Task: estimate the DFT-HSE06 result for Hf on Y's site next to Hf on Y's site in cubic Y2O3 in Ia-3 (charge -1, spin 1/2, on the Y site with 6 O at a mean 2.28 Å and the Y site with 6 O at a mean 2.28 Å, about C1 symmetry, nucleus: Y with 6 O at 2.27 to 2.39 Å, with the most spin) (remark: hardly checked against measurements for such a metal; the orbital term is left out, and may be large; the isotropic part lacks core polarization).
Answer: ⁸⁹Y HFC principal value (smallest in magnitude) -31.8 MHz, ⁸⁹Y principal hyperfine coupling constant (intermediate in magnitude) -32.8 MHz and largest-magnitude principal value of the ⁸⁹Y hyperfine tensor -43.7 MHz